We ran r²SCAN on Ta diffusion along the Σ5 (310)[001] symmetric tilt grain boundary in fcc Cu (remark: this method missed its lab check) and found that its activation energy for migration of the Ta–vacancy pair on Cu sites along [001] is 1.35 eV, its activation energy for migration of the Ta–vacancy pair on Cu sites along [1-30] is 1.60 eV, its Em^[001] (Ta interstitial/interstitialcy) is 1.53 eV and its Em^[1-30] (Ta interstitial/interstitialcy) is 1.83 eV.